DFT results

Q: What does HSE give for the (101) surface of Ir2AuSi2 (I4/mmm) (10.4 Å film) (remark: doubtful: it includes the strain energy of another functional's geometry)?
A: The surface energy γ is 2.1 J/m².

Task: estimate the r²SCAN result for a (010)-oriented Au₃Ge₂ surface (P-1, #2) (10.5 Å thick layer) (remark: doubtful: it includes the strain energy of another functional's geometry).
Answer: surface energy γ 0.5 J/m²

Task: estimate the MACE-MPA-0 (machine-learned potential) result for the (001) surface of TiV (P4/nmm) (6.4 Å film).
Answer: surface energy γ 1.5 J/m²

Task: estimate the GGA-PBEsol result for the (010) surface of Sr4Ca3Au2 (C2/m) (8.3 Å film).
Answer: surface energy γ 0.5 J/m²

Q: What does GGA-PBEsol give for a (100)-oriented EuFeO₃ surface (Pnma, #62) (10.7 Å thick layer) (remark: not the ground state)?
A: The surface energy γ is 1.1 J/m².

Task: estimate the GAM result for the (001) surface of beta-SbO2 (C2/c) (3.9 Å film).
Answer: surface energy γ 0.6 J/m²

Q: What does CHGNet 0.3.0 (machine-learned potential) give for a (010)-oriented NaO surface (Immm, #71) (14.5 Å thick layer)?
A: The surface energy γ is 0.3 J/m².

Task: estimate the WC result for a (101)-oriented AuGaSe₂ surface (I-42m, #121) (10.3 Å thick layer) (remark: doubtful: it includes the strain energy of another functional's geometry).
Answer: surface energy γ 0.3 J/m²

Q: What does LDA give for a (10-10)-oriented NbMo₂ surface (P-3m1, #164) (11.6 Å thick layer) (remark: doubtful: it includes the strain energy of another functional's geometry)?
A: The surface energy γ is 3.4 J/m².

Q: What does HISS+SOC give for a (010)-oriented Zr₂PtGe surface (P2₁/m, #11) (3.9 Å thick layer) (remark: doubtful: it includes the strain energy of another functional's geometry)?
A: The surface energy γ is 2.1 J/m².

Q: What does HSE give for a (10-10)-oriented NiAl₅ surface (P-3m1, #164) (9.8 Å thick layer) (remark: doubtful: it includes the strain energy of another functional's geometry)?
A: The surface energy γ is 1.1 J/m².

Q: What does BEEF-vdW give for a (010)-oriented Sr₃In₄Al₂ surface (C2/m, #12) (9.7 Å thick layer) (remark: doubtful: it includes the strain energy of another functional's geometry)?
A: The surface energy γ is 0.7 J/m².